| compound | space group | case | theory | remark | theoretical band gap [eV] | experiment |
|---|---|---|---|---|---|---|
| orthorhombic SnCsH | Ama2 | - | DD-r2SCANH | - | 1.43 | - |
| orthorhombic WVNbSi$_{6}$ | Fmm2 | - | HSE12s | - | 0.00 | - |
| Co2B | I4/mcm | -0.8% biaxial strain in the (001) plane | HSE06 | - | 0.00 | unstrained Co2B (I4/mcm): band gap = 0 eV (a metal, no gap) |
| tetragonal Zn$_{2}$Cu$_{3}$Mo | P4/mmm | - | LAK | - | 0.00 | - |
| hexagonal AuKBr$_{2}$ | P6$_{3}$/mmc | on the lattice of KAuCl2 | HSE06 | - | 4.54 | - |
| Mo3AlGa2Sb3 | Fmm2 | -0.8% biaxial strain in the (100) plane | HISS | - | 0.00 | - |
| tetragonal WMoSrBaO$_{8}$ | I$\bar{4}$m2 | - | PBE0 | - | 6.39 | - |
| AgAsSe | Pnma | - | HSE06 | - | 0.00 | - |
| monoclinic ZrSeTe | C2/m | - | HSE06 | doubtful | 0.22 | - |
| rhombohedral PdZr$_{2}$N | R$\bar{3}$m | - | HSE12+SOC | - | 0.00 | - |
| tetragonal Co$_{4}$Si | I4/m | -1% uniaxial strain along [001] | HSE06 | - | 0.00 | - |
| orthorhombic Cd$_{5}$MgTe$_{6}$ | C222 | +4.5% shear strain between [010] and [001] | HSE06 | - | 1.65 | - |